Simulation summary

With HSE06 hybrid DFT, we obtain for a Si dangling bond (backed by two O and one Si) near the interface of SiO2 on Si(001) (model 2) (0.9 Å into the amorphous SiO2 from interface 1) (remark: one site in one model; one charge is only metastable; the defect moves or rebonds away from this site; a nearby site is lower; a lower state of another sort isn't counted; this method missed its lab check) a Fermi energy relative to the Si VBM at which charge states +1 and 0 are equally stable of 1.75 eV, a trap depth below the Si conduction band, +1/0 transition of -0.62 eV, a thermodynamic transition level ε(+1/0) relative to the valence band maximum of amorphous SiO2 of 5.51 eV, a (+1/0) charge transition level below the CBM of amorphous SiO2 of 1.96 eV, a Fermi energy relative to the Si VBM at which charge states +1 and -1 are equally stable of 1.53 eV and a trap depth below the Si conduction band, +1/-1 transition of -0.40 eV.

With r2SCAN meta-GGA, we obtain for the H interstitial near the interfaces of a HfO2/SiO2/Si(110) gate stack (1.7 Å into the amorphous SiO2 from interface 4, the lower (110) face of Si against SiO2, bonded to 1 O at charge +1, bonded to 2 Hf at charge -1) (remark: one site in one model; one charge is only metastable; the H stays a proton, with its electrons on the stack's own atoms; a charge may be bound only by the small cell; its depth differs with its charge; the same calculation in HSE06 missed its lab check) a Fermi energy relative to the Si VBM at which charge states 0 and -1 are equally stable of -0.06 eV.